Computed values

MnGeO2 (space group Cmc21), -2% biaxial strain in the (010) plane by HSE06 hybrid DFT -> calculated band gap 2.38 eV
TaTiPtSe6 (space group Cm), at 0.5 GPa by rev-vdW-DF2 -> calculated band gap 0.00 eV
ZrTa2SnSe8 (space group P2/m), -1% uniaxial strain along [010] by HSE06 hybrid DFT -> calculated band gap 0.00 eV
Ti2Cu4Ni2B (space group I4/mmm), on the lattice of Ti2Rh4Ni2B by HSE06 hybrid DFT -> calculated band gap 0.00 eV